1. Ni$_2$O$_5$ZnZr in Cm: r2SCAN+U max. atomic moment 1.69 μB, magnetization 0.00 T, energy of the lowest non-ferromagnetic order relative to the ferromagnetic state -49 meV per magnetic atom
2. Ba$_2$BiCoO$_5$ in Pna2$_1$: r2SCAN+U max. atomic moment 2.71 μB, magnetization 0.00 T, energy of the lowest non-ferromagnetic order relative to the ferromagnetic state -3 meV per magnetic atom
3. C$_6$MnTi$_{12}$ in R$\bar{3}$: DFT (r2SCAN) (remark: the magnetic order is undecided) max. atomic moment 4.18 μB, magnetization 0.15 T, Fermi-level spin polarization magnitude 5 %, energy of the lowest non-ferromagnetic order relative to the ferromagnetic state 1.5 meV per magnetic atom
4. ThMn2Ni3 in Cmmm: DFT (r2SCAN) max. atomic moment 3.50 μB, magnetization 0.00 T, Fermi-level spin polarization magnitude 0.00 %, energy of the lowest non-ferromagnetic order relative to the ferromagnetic state -5 meV per magnetic atom
5. BaCu$_2$W in P$\bar{3}$m1: DFT (r2SCAN) (remark: the magnetic order is undecided) max. atomic moment 0.21 μB, magnetization 0.00 T, Fermi-level spin polarization magnitude 0.00 %, energy of the lowest non-ferromagnetic order relative to the ferromagnetic state 0.0 meV per magnetic atom
6. AlCuHg$_3$O$_5$ in P2$_1$: r2SCAN+rVV10 max. atomic moment 0.59 μB, magnetization 0.00 T, energy of the lowest non-ferromagnetic order relative to the ferromagnetic state -25 meV per magnetic atom
7. BF$_6$Ni in R$\bar{3}$m: r2SCAN+U max. atomic moment 2.20 μB, magnetization 0.00 T
8. FeO$_3$Rh in P6$_3$/mmc: PBE0 max. atomic moment 3.77 μB, magnetization 0.00 T, energy of the lowest non-ferromagnetic order relative to the ferromagnetic state -266 meV per magnetic atom
9. La$_2$MnO$_6$Sr in Pmmn: r2SCAN+U max. atomic moment 2.56 μB, magnetization 0.00 T, energy of the lowest non-ferromagnetic order relative to the ferromagnetic state -22.2 meV per magnetic atom
10. Al$_5$Mn$_8$V$_{11}$ in C2/m: DFT (r2SCAN) max. atomic moment 3.01 μB, magnetization 0.52 T, Fermi-level spin polarization magnitude 21 %
11. Mn3SiBi2 in P-1: r2SCAN+rVV10 max. atomic moment 3.39 μB, magnetization 0.22 T, Fermi-level spin polarization magnitude 2 %, energy of the lowest non-ferromagnetic order relative to the ferromagnetic state -97 meV per magnetic atom
12. CuLa$_2$O$_6$Ti in Pmc2$_1$: hybrid DFT (HSE06) max. atomic moment 0.72 μB, magnetization 0.00 T, energy of the lowest non-ferromagnetic order relative to the ferromagnetic state -71 meV per magnetic atom